Calculated properties

Compound  Space group  System  Theory  Remark  Enthalpy of formation [eV atom⁻¹]  lab value
NbSSe  P-3m1  -  vdW-DF-cx  -  -1.11  -
AlScLa2O6  R-3  -  PBE  doubtful: it includes the strain energy of another functional's geometry  -3.34  -
SnCaS3  P4mm  -  PBEsol  -  -0.89  -
ordered CdS0.8Se0.2  Immm  -  PBE  -  -0.49  -
Cs2SiBrI5  I4mm  -  MACE-MPA-0 (machine-learned potential)  -  -1.04  -
ordered Hg0.375Zn0.625Te  P3m1  -  PET-OMat-S (machine-learned potential)  -  -0.34  -
Ga2Ag2SeS3  P1  ordered, space group P1, 58% unlike pairs  MACE-MPA-0 (machine-learned potential)  -  -0.44  -
ordered Ge0.5Si0.5O2  P2_1  -  WC  doubtful: it includes the strain energy of another functional's geometry  -2.18  -
LiNa5S6  Amm2  -  PET-MAD-S 1.6 (machine-learned potential)  -  -1.03  -
BiSn2ScO6  Amm2  -  LAK  doubtful: it includes the strain energy of another functional's geometry  -1.76  -
AuLa3  P6_3/mmc  -  PBEsol  -  -0.28  -
TaLiO3  Cmcm  -  SevenNet-l3i5 (machine-learned potential)  -  -2.56  TaLiO3 (hexagonal, R3c): formation enthalpy = -1419.2 kJ/mol, or -2.9418 eV/atom (298 K)
Cu16Gd6Ge7  Fm-3m  -  PBE+U  -  -0.34  -
Y3Sn6N11  P4bm  -  PET-OMAD-S (machine-learned potential)  -  -0.22  -
Nb2SnPbO6  P4/mmm  -  LDA  -  -2.38  -
ordered MoS0.25Se1.75  Pm  -  r²SCAN+rVV10  doubtful: it includes the strain energy of another functional's geometry  -0.78  -
Be2Na2AsSb  P-6m2  -  LDA  -  -0.23  -
Sn2HfN4  Pm  -  PET-MAD-S 1.6 (machine-learned potential)  -  -0.44  -
CoBa2Si2O7  P-42_1m  -  PBE+U  -  -3.09  -
Au5Sr  P6/mmm  -  vdW-DF2  -  -0.52  -
In2Li4SbAs  P4/mmm  -  PBEsol  -  -0.35  -
Pb3Cd2Se2Te3  Cm  -  PBE  -  -0.38  -
In2CN  P4/mmm  -  LDA  -  0.77  -
Co2Pt2SiGe3  Pm  -  AM05  doubtful: it includes the strain energy of another functional's geometry  -0.52  -
ReW7  P-4m2  -  PBE  -  0.10  -
Mo4S4Se3Te  P3m1  -  PBE+D3(BJ)  -  -0.76  -
trigonal Ge2Sb2Te5  -  -  PET-OMat-S (machine-learned potential)  doubtful: it includes the strain energy of another functional's geometry  -0.11  formation enthalpy = -96.16 kJ/mol (layered tetradymite-like, 298 K, silver-saturated, extrapolated from 455-505 K, EMF of galvanic cells)
ordered Sc0.8In0.2N  I4/mmm  -  PBE  doubtful: it includes the strain energy of another functional's geometry  -1.50  -
MgZnO2  C2/m  -  r2SCAN  doubtful: it includes the strain energy of another functional's geometry  -2.30  -
AlGaAsSb  R3m  -  PET-MAD-S 1.6 (machine-learned potential)  -  -0.38  -
HfSnSe4  R-3m  -  PBEsol  -  -0.62  -
SnMgO2  P4mm  -  rev-vdW-DF2  -  -1.93  -